With DD-RSH-CAM, we obtain for a C_Si center in beta-silicon nitride [P63/m, #176] an emission width at 300 K (hole capture at charge -1) of 0.85 eV.

With r2SCAN with HSE06 band edges, we obtain for O vacancy in Bi2Mg4O9 [P-3c1] (site 12g at 0.03 0.37 0.92) (remark: further charges may be stable) an emission width at 300 K (electron capture at charge +2) of 0.57 eV.

With r2SCAN with HSE06 band edges, we obtain for Gd on Zn's site in MgZn3S4 [I-42m] (site 4d at 0 0.5 0.25) an emission width at 300 K (hole capture at charge 0) of 0.42 eV.

Calculations on a F_i center in Na5Hf2F13 [C2/m, #12] with r2SCAN with HSE06 band edges (remark: further charges may be stable) yield an emission width at 300 K (electron capture at charge 0) of 0.92 eV.

Calculations on an Al_Ca center in CaAl2SiO6 [Cc, #9] with r2SCAN with HSE06 band edges yield an emission width at 300 K (hole capture at charge 0) of 0.86 eV.

With r2SCAN with HSE06 band edges, we obtain for a Mg_In center in ordered In0.5Al0.5N [Pna21, #33] (remark: further charges may be stable) an emission width at 300 K (electron capture at charge 0) of 0.47 eV.

Calculations on a Nb_Ti center in double perovskite lanthanum magnesium titanate with r2SCAN with HSE06 band edges (remark: further charges may be stable) yield an emission width at 300 K (hole capture at charge 0) of 0.64 eV.

Calculations on O vacancy in SrY2O4 [Pnma] (site 4c at 0.49 0.25 0.28) with DD-RSH-CAM (remark: further charges may be stable) yield an emission width at 300 K (hole capture at charge +1) of 0.64 eV.

With r2SCAN with HSE06 band edges, we obtain for a Ni_Mg center in Ba3MgSb2O9 [P63/mmc, #194] an emission width at 300 K (electron capture at charge +1) of 0.54 eV.

With r2SCAN with HSE06 band edges, we obtain for a Cr_Al center in Al7BN8 [Cm, #8] (site 4b, x/a = 0.34, y/b = 0.24, z/c = 0.17) an emission width at 300 K (hole capture at charge 0) of 0.63 eV.

Calculations on a Zr_Ac center in actinium chloride (AcCl3) [P63/m, #176] with r2SCAN+rVV10 with HSE06 band edges yield an emission width at 300 K (hole capture at charge 0) of 0.50 eV.

Calculations on a Vac_Y center in Y4Zr3O12 [P-1, #2] (2i Wyckoff site with reduced coordinates (0.3, 0.13, 0.61)) with r2SCAN with HSE06 band edges (remark: further charges may be stable) yield an emission width at 300 K (electron capture at charge -2) of 0.72 eV.

With r2SCAN with HSE06 band edges, we obtain for a N_O center in indium antimonate (InSbO4) [P21/c, #14] (site multiplicity 4, Wyckoff letter e, coordinates 0.36 0.71 0.67) (remark: further charges may be stable) an emission width at 300 K (hole capture at charge -1) of 0.60 eV.

Calculations on a Mg_Al center in lithium hexafluoroaluminate (Li3AlF6) [Pna21, #33] with r2SCAN with HSE06 band edges (remark: further charges may be stable) yield an emission width at 300 K (electron capture at charge 0) of 0.92 eV.

With r2SCAN with HSE06 band edges, we obtain for a Nb_Hf center in Ba4Hf3O10 [I4/mmm, #139] (site 2a: 0 0 0) an emission width at 300 K (hole capture at charge 0) of 0.67 eV.

With r2SCAN with HSE06 band edges, we obtain for a Ti_In center in indium gallium zinc oxide (ZnInGaO4) [R3m, #160] (remark: further charges may be stable) an emission width at 300 K (hole capture at charge 0) of 0.56 eV.

With r2SCAN with HSE06 band edges, we obtain for a N_S center in hexagonal gallium(III) sulfide (site 6a: 0.0 0.35 0.87) (remark: further charges may be stable) an emission width at 300 K (electron capture at charge 0) of 0.43 eV.

With r2SCAN+rVV10 with HSE06 band edges, we obtain for Ni on Cd's site in Cd3BeTe4 [I-42m] (site 2a at 0 0 0) an emission width at 300 K (hole capture at charge -1) of 0.23 eV.

Calculations on a Vac_O center in ordered Ba0.5Sr0.5ZnOSe [P3m1, #156] (1c site (2/3, 1/3, 0.45)) with r2SCAN with HSE06 band edges (remark: further charges may be stable) yield an emission width at 300 K (electron capture at charge +2) of 0.52 eV.

Calculations on Zr on La's site in CaLaAgTe3 [P21/m] with r2SCAN+rVV10 with HSE06 band edges yield an emission width at 300 K (hole capture at charge 0) of 0.26 eV.

Calculations on an O_i center in BaIn2O4 [P21/c, #14] with r2SCAN with HSE06 band edges (remark: further charges may be stable) yield an emission width at 300 K (hole capture at charge -2) of 0.54 eV.

With r2SCAN with HSE06 band edges, we obtain for Si on Sb's site in PbSb2O6-type CaSb2O6 [P-31m] (remark: further charges may be stable) an emission width at 300 K (electron capture at charge 0) of 0.75 eV.

With r2SCAN with HSE06 band edges, we obtain for a Vac_S center in silver zinc tin sulfide (Ag2ZnSnS4) [I-4, #82] (remark: further charges may be stable) an emission width at 300 K (electron capture at charge +2) of 0.37 eV.

Calculations on a Te_Ga center in defect chalcopyrite zinc gallium telluride (direct coordinates 0 0.5 0.25, Wyckoff symbol 2c) with r2SCAN+rVV10 with HSE06 band edges yield an emission width at 300 K (hole capture at charge -1) of 0.24 eV.